1. low-cristobalite SiO2 (101) facet terminated by single silanols at 4.9/nm², C atom (in C4H11O3Si; bonded to 3 H and C; one of 2 alike) of the adsorbed product of the step O-Si(OEt)3* + H2O → O-Si(OH)(OEt)2* + EtOH (earlier: Si(OEt)4 binds at O-H and loses OEt as EtOH), coverage 0.61 per nm²: r2SCAN+rVV10 (remark: the product may have lower forms) carbon–hydrogen bond length 1.09 angstrom, d(C–C) 1.51 angstrom, vertical offset Δz from the highest non-H atom of the pre-adsorption surface 1.3 angstrom
2. hydroxylated monoclinic HfO2(-111), with 2.3 terminal OH and 2.3 bridging OH per nm², C atom (bonded to 3 H and Si; one of 3 alike) of intact adsorbed SiMe3(OMe), coverage 0.76 per nm²: r2SCAN+rVV10 (remark: at best metastable, as a reacted form is lower) carbon–hydrogen bond length 1.09 angstrom, carbon–silicon bond length 1.87 angstrom, vertical offset Δz from the highest non-H atom of the pre-adsorption surface 3.4 angstrom